Calculated properties

| compound | case | functional | remark | result |
|---|---|---|---|---|
| Al(CH3)I2* ⟶ Al(CH3)I* + I* at the Al-terminated (110) facet of γ-phase TiAl | - | RPBE//rev-vdW-DF2 | this method puts whole depositions too far uphill | reaction energy (each species adsorbed separately) -0.07 eV |
| Cu2O(100) with 5.6 bridging OH per nm² (a model of copper's native oxide) | reaction O-H* + Hf(NO3)4 → O-Hf(NO3)3* + HNO3, 1.43 nm² cell | HSE06-D3(BJ)//r2SCAN+rVV10 | not checked against measurements | reaction energy (from the separated reactants to the adsorbed products) -1.17 eV; reaction energy (from the separated reactants to the separated products) -0.81 eV; desorption energy of the gaseous product 0.36 eV |
| reaction Ta(N(CH3)2)2* → Ta(N(CH3)2)* + N(CH3)2* on Al-terminated Al3Ta(110) | - | optB88-vdW//rev-vdW-DF2 | this method puts whole depositions too far uphill | reaction energy (each species adsorbed separately) 0.32 eV |
| the reaction AlH3Cl* + Cu* → AlH2Cl* + CuH* on Al-terminated θ-CuAl2(001) | - | rev-vdW-DF2 | this method puts whole depositions too far uphill; the surface itself rearranges | reaction energy (each species adsorbed separately) 0.04 eV |